First-principles data

With DFT (LDA), we obtain for polar orthorhombic (Pca21) HfO2 ((101) film at 0% biaxial strain, single domain, axis 1 the long one and 3 along the polarization as counted from fluorite) (remark: not checked against measurements) an elastic constant C11 of 434 GPa, an elastic constant C22 of 420 GPa, an elastic constant C33 of 404 GPa, an elastic constant C23 of 141 GPa, an elastic constant C13 of 136 GPa and an elastic constant C12 of 174 GPa.
Calculations on wurtzite Al$_{0.75}$Sc$_{0.25}$N co-doped with Ca (8.33% of cation sites) and Zr (8.33% of cation sites) (zero stress, single Al$_{28}$Sc$_{12}$Zr$_{4}$Ca$_{4}$N$_{48}$ SQS, monodomain state) with DFT (r2SCAN) (remark: not checked against measurements) yield an elastic constant C11 of 272 GPa, an elastic constant C12 of 143 GPa, an elastic constant C13 of 126 GPa, an elastic constant C33 of 192 GPa and an elastic constant C44 of 92 GPa.
With DFT-PBEsol, we obtain for Mg-doped polar orthorhombic ZrO$_{2}$ (Pca2₁) with Mg on 3.12% of cation sites and charge-compensating vacancies on 1.56% of O sites (unstressed, one Zr$_{31}$MgO$_{63}$ special quasi-random structure, single-domain, long axis labelled 1, positive 3 along the polarization relative to the fluorite parent phase) (remark: not checked against measurements) an elastic constant C11 of 346 GPa, an elastic constant C22 of 363 GPa, an elastic constant C33 of 362 GPa, an elastic constant C23 of 123 GPa, an elastic constant C13 of 108 GPa and an elastic constant C12 of 138 GPa.
With DFT-PBEsol, we obtain for wurtzite GaN co-doped with Mg (16.7% of cation sites) and Nb (8.33% of cation sites) (zero stress, single Ga$_{36}$Mg$_{8}$Nb$_{4}$N$_{48}$ SQS, monodomain state) (remark: not checked against measurements) an elastic constant C11 of 289 GPa, an elastic constant C12 of 122 GPa, an elastic constant C13 of 98 GPa, an elastic constant C33 of 291 GPa and an elastic constant C44 of 76 GPa.